1. a polycrystalline MnP-type NiSi interconnect line with no liner, trench twice as deep as wide, 295 K, diffuse walls, grains as long as the conductor is wide: r2SCAN + a Boltzmann-Landauer line model (remark: not checked against measurements; some of the line model's inputs missed their lab checks; the grain boundaries' resistance may not be converged; the grain boundaries' resistance may depend on the cell) total resistivity (8 nm wide trench) 47.6 μΩ cm, total resistivity (10 nm wide trench) 39.8 μΩ cm, total resistivity (15 nm wide trench) 29.5 μΩ cm, total resistivity (20 nm wide trench) 24.3 μΩ cm, total resistivity (50 nm wide trench) 15.1 μΩ cm
2. polycrystalline θ-CuAl2 interconnect line with no liner, AR = 2 (depth/width), T = 295 K, fully diffuse walls (p = 0), grain size equal to line width: r2SCAN + a Boltzmann-Landauer line model (remark: not checked against measurements; some of the line model's inputs missed their lab checks; the grain boundaries' resistance may not be converged) total resistivity (8 nm wide trench) 24.0 μΩ cm, total resistivity (10 nm wide trench) 20.3 μΩ cm, total resistivity (15 nm wide trench) 15.3 μΩ cm, total resistivity (20 nm wide trench) 12.8 μΩ cm, total resistivity (50 nm wide trench) 8.31 μΩ cm